tetragonal TlCs₄I₄Cl [I4]
functional: PET-OMAD-S (machine-learned potential)
wavenumber of the lowest-lying optical phonon at the Brillouin zone centre (negative if imaginary): 18.84 cm⁻¹

CsInSe2 [I-4m2]
functional: SG4
mh* (harmonic average over directions): 0.996 mₑ
VRH shear modulus G: 15.73 GPa
Young's modulus (Voigt–Reuss–Hill average): 39.76 GPa
C11: 61.86 GPa
C12: 7.44 GPa